Crystal	Symmetry	Case	Theory	Remark	Result
cubic CdS(110)	F-43m, No. 216	8.4 Å slab	DFT-PBE	-	mean nearest-neighbour (NN) spacing 2.508 Å; distance between the top and bottom atomic planes of the slab 6.633 Å; minimum interatomic distance 2.491 Å
CoNiGeSi(100)	P21, No. 4	13.5 Å slab	DFT-PBEsol	-	mean nearest-neighbour (NN) spacing 2.316 Å; distance between the top and bottom atomic planes of the slab 12.32 Å; minimum interatomic distance 2.261 Å
hexagonal GeO2(0001)	-	9.6 Å slab	DFT-PBE	-	mean nearest-neighbour (NN) spacing 1.770 Å; distance between the top and bottom atomic planes of the slab 7.191 Å; minimum interatomic distance 1.763 Å
ordered SnS1.5Se0.5	Pmc21, No. 26	2D slab, N = 2 layers	PBE+D3(BJ)	-	mean nearest-neighbour (NN) spacing 2.606 Å; thickness d from the bottommost to the topmost atom 9.061 Å; mean interlayer distance 5.945 Å
lanthanum palladium antimonide LaPd2Sb2	P4/nmm, No. 129	(100)-oriented surface, 7.0 Å slab	DFT (r2SCAN)	-	mean nearest-neighbour (NN) spacing 2.757 Å; distance between the top and bottom atomic planes of the slab 5.359 Å; minimum interatomic distance 2.550 Å
nickel copper oxide NiCuO4	Imma, No. 74	(110)-oriented surface, 6.0 Å slab	DFT-PBEsol	-	mean nearest-neighbour (NN) spacing 1.813 Å; distance between the top and bottom atomic planes of the slab 4.603 Å; minimum interatomic distance 1.770 Å
intermetallic PtPd(100)	C2/m, No. 12	13.7 Å slab	DFT-PBE	-	mean nearest-neighbour (NN) spacing 2.767 Å; distance between the top and bottom atomic planes of the slab 11.48 Å; minimum interatomic distance 2.758 Å
titanium selenide TiSe	P63/mmc, No. 194	(10-10)-oriented surface, 5.8 Å slab	DFT-PBEsol	-	mean nearest-neighbour (NN) spacing 2.531 Å; distance between the top and bottom atomic planes of the slab 4.879 Å; minimum interatomic distance 2.516 Å
ordered Cd0.5Hg0.5Te(11-20)	P3m1, No. 156	9.2 Å slab	DFT-PBEsol	-	mean nearest-neighbour (NN) spacing 2.758 Å; distance between the top and bottom atomic planes of the slab 7.318 Å; minimum interatomic distance 2.737 Å
ordered Sc0.75In0.25N(110)	P4/mmm, No. 123	9.0 Å slab	DFT-PBEsol	-	mean nearest-neighbour (NN) spacing 2.188 Å; distance between the top and bottom atomic planes of the slab 6.927 Å; minimum interatomic distance 2.150 Å
CdZn2S2Se(100)	Imm2, No. 44	5.9 Å slab	DFT-PBEsol	-	mean nearest-neighbour (NN) spacing 2.347 Å; distance between the top and bottom atomic planes of the slab 4.530 Å; minimum interatomic distance 2.282 Å
indium gallium aluminum phosphide InGaAlP3	P3m1, No. 156	(11-20)-oriented surface, 5.9 Å slab	DFT-PBEsol	-	mean nearest-neighbour (NN) spacing 2.370 Å; distance between the top and bottom atomic planes of the slab 4.658 Å; minimum interatomic distance 2.319 Å
FeVSi2	P21	(001) surface, 9.1 Å film	DFT-PBEsol	doubtful	mean nearest-neighbour (NN) spacing 2.300 Å; distance between the top and bottom atomic planes of the slab 8.098 Å; minimum interatomic distance 2.255 Å
IrNiGeSi(100)	Pmn21, No. 31	3.5 Å slab	DFT-PBE	-	mean nearest-neighbour (NN) spacing 2.321 Å; distance between the top and bottom atomic planes of the slab 2.948 Å; minimum interatomic distance 2.265 Å
orthorhombic SiP	Cmc21	sheet, 2 layers	r2SCAN+D3(BJ)	-	mean nearest-neighbour (NN) spacing 2.257 Å; thickness d from the bottommost to the topmost atom 11.53 Å; mean interlayer distance 6.869 Å
Zr2GeSi3	C2/m	(001) surface, 14.9 Å film	DFT-PBE	-	mean nearest-neighbour (NN) spacing 2.574 Å; distance between the top and bottom atomic planes of the slab 13.15 Å; minimum interatomic distance 2.375 Å